DFT results

Within r²SCAN, MgPt2Sn2 in Pmmn is found to have an unscreened Drude plasma energy of 5.40 eV, a minimum unscreened plasma energy over polarizations of 3.59 eV, a lowest plasmon excitation energy of 15.15 eV, a −Re(ε)/Im(ε) at a wavelength of 633 nm of 0.44, a solar energy absorption of an opaque layer of 37 % and a daylight transmittance of a 10 nm film of 28 %.